First-principles data

When the reaction Cu(iPr-amd)* → Cu* + iPr-amd* on Al-terminated θ-CuAl2(001) precovered with 6.6 CH3 per nm² (1.83 nm² cell, iPr-amd: N,N'-diisopropylacetamidinate) is calculated with harmonic transition-state theory on r2SCAN+rVV10//rev-vdW-DF2 (remark: the same calculation in rev-vdW-DF2 missed its lab check on clean surfaces' barriers; the surface itself rearranges; the layer rearranges into a higher form than its reference, and a lower one may exist; may be too fast, as any rise to the separated fragments isn't counted), the log10 of the forward rate coefficient in s⁻¹ at 200 °C is -1.4, the log10 of the forward rate coefficient in s⁻¹ at 300 °C is 1.1, the log10 of the forward rate coefficient in s⁻¹ at 400 °C is 2.8 and the log10 of the reactive sticking coefficient at 300 °C, neglecting site blocking by the layer is 0.0. We ran harmonic transition-state theory on rev-vdW-DF2 on *SiClI3 → *SiI3 + *Cl on NbSi2(10-12) (Si-terminated) (remark: this method missed its lab check on barriers; the path may rise further; only an estimate, as no saddle converged) and found that its log10 of the forward rate coefficient in s⁻¹ at 200 °C is 11.1, its log10 of the forward rate coefficient in s⁻¹ at 300 °C is 11.4, its log10 of the forward rate coefficient in s⁻¹ at 400 °C is 11.5, its base-10 logarithm of the per-site reverse rate constant in s⁻¹ at 300 °C and unit coverages is -1.3 and its base-10 logarithm of the reactive sticking coefficient at 300 °C is 0.0. When the reaction cyclo[CH2CH2CH2CH2CH2CH2CH2CH]* → cyclo[CH2CH2CH2CH2CH2CH2CHCH]* + H* on Rh(211) is calculated with harmonic transition-state theory on r2SCAN+rVV10//rev-vdW-DF2 (remark: the same calculation in rev-vdW-DF2 missed its lab check on barriers; the slab's lower magnetic state isn't used), the log10 of the forward rate coefficient in s⁻¹ at 200 °C is 13.0, the log10 of the forward rate coefficient in s⁻¹ at 300 °C is 13.1, the log10 of the forward rate coefficient in s⁻¹ at 400 °C is 13.1 and the base-10 logarithm of the per-site reverse rate constant in s⁻¹ at 300 °C and unit coverages is 5.9. We ran harmonic transition-state theory on r2SCAN+rVV10//rev-vdW-DF2 on the reaction Ni(dmap)* → Ni(CH3N(CH3)CHCH(CH3)O)* + H* on Ni/Si-terminated NiSi(111) (dmap: 1-dimethylamino-2-propoxide) (remark: the same calculation in rev-vdW-DF2 missed its lab check on barriers) and found that its log10 of the forward rate coefficient in s⁻¹ at 200 °C is -2.3, its log10 of the forward rate coefficient in s⁻¹ at 300 °C is 0.4, its log10 of the forward rate coefficient in s⁻¹ at 400 °C is 2.3 and its base-10 logarithm of the per-site reverse rate constant in s⁻¹ at 300 °C and unit coverages is 0.4. We ran harmonic transition-state theory on RPBE//rev-vdW-DF2 on dissociation of H from adsorbed SiH2OC(CH3)(CHC(CH3)(O)), leaving SiHOC(CH3)(CHC(CH3)(O))* with H* also adsorbed, on the Si-terminated (111) facet of CoSi2 (remark: no saddle, as the path falls straight to the products) and found that its log10 of the forward rate coefficient in s⁻¹ at 200 °C is 13.0, its log10 of the forward rate coefficient in s⁻¹ at 300 °C is 13.1, its log10 of the forward rate coefficient in s⁻¹ at 400 °C is 13.1 and its base-10 logarithm of the per-site reverse rate constant in s⁻¹ at 300 °C and unit coverages is 9.7. We ran harmonic transition-state theory on RPBE//rev-vdW-DF2 on ring opening of adsorbed cyclo[CCCCHCHCH] to CCHCHCHCC* on Ir(111) and found that its log10 of the forward rate coefficient in s⁻¹ at 200 °C is 3.3, its log10 of the forward rate coefficient in s⁻¹ at 300 °C is 5.0, its log10 of the forward rate coefficient in s⁻¹ at 400 °C is 6.3 and its log10(k_−1/s⁻¹), reverse step, T = 300 °C is -1.8. When the reaction MoO2Cl2* + Si* → MoO2Cl* + SiCl* on Mo(110) precovered with 16.9 Si per nm² (1.12 nm² cell) is calculated with harmonic transition-state theory on RPBE//rev-vdW-DF2 (remark: the surface itself rearranges; the layer rearranges into a higher form than its reference, and a lower one may exist; a ligand has nearly left the adsorbed molecule), the log10 k_fwd (s⁻¹ per site, unit coverages) at 200 °C is 5.1, the log10 k_fwd (s⁻¹ per site, unit coverages) at 300 °C is 6.4 and the log10 k_fwd (s⁻¹ per site, unit coverages) at 400 °C is 7.3. When the reaction CH2C(CH)OH* → CH2C(CH)O* + H* on Cu(111) is calculated with harmonic transition-state theory on RPBE//rev-vdW-DF2, the log10 of the forward rate coefficient in s⁻¹ at 200 °C is -0.7, the log10 of the forward rate coefficient in s⁻¹ at 300 °C is 1.7, the log10 of the forward rate coefficient in s⁻¹ at 400 °C is 3.4 and the base-10 logarithm of the per-site reverse rate constant in s⁻¹ at 300 °C and unit coverages is 6.9.